Calculated properties

Calculations on a Tc substitutional on Al in w-AlN (charge -2, spin 2, about Cs symmetry, nucleus: Al with 4 N at 1.81 to 1.90 Å, 3.24 Å from the atom with the most spin) with r2SCAN on HSE06 geometries yield a ²⁷Al nuclear quadrupole coupling constant (NQCC) of -5.00 MHz and an integrated spin magnetization in the atom's Voronoi volume of 0.015 electrons.
With HSE06, we obtain for an Ir substitutional on Al in alpha-Al2O3 in R-3c, no. 167 (charge -3, spin 1/2, about C1 symmetry, nucleus: Al with 3 O at 1.79 to 1.81 Å, 2.34 Å from the atom with the most spin) (remark: this charge is never the stable one; the sign means little, as η is near 1) a ²⁷Al nuclear quadrupole coupling constant (NQCC) of 4.67 MHz and an asymmetry parameter of the electric-field-gradient (EFG) tensor of 0.92.